Computed values

According to transition-state theory on optB88-vdW//r²SCAN+rVV10 (no better than guessing on published processes), the initial uptake of (1-ethyl-1,4-cyclohexadiene)(ethylbenzene)ruthenium with no inhibitor on bare Pt(111) surface relative to amorphous SiO2 with 4.1 OH nm⁻² (precursor at 10 Pa) (remark: r2SCAN+rVV10 missed its lab check on sticking probabilities; first steps on ideal surfaces, not a film's selectivity; one patch of a glass that a learned potential made; the reference surface relaxed to a lower form; the slab has a lower form; this approach missed its lab check on selectivity; uptake on Pt(111) may be too high; uptake on SiO2 is rough) has a log10(R_Pt(111)/R_SiO2) for uptake at 150 °C of 0.9.